{"formula": "trigonal Al5GaP6", "sg": "P31m, #157", "xc": "GFN1-xTB (tight binding)", "energy of mixing from GaP and AlP in the P63mc structure [meV/atom]": -26.65}